Simulation summary

- Hf2Ti2CN [Cmmm]: OFR2 computed band gap 0.0 eV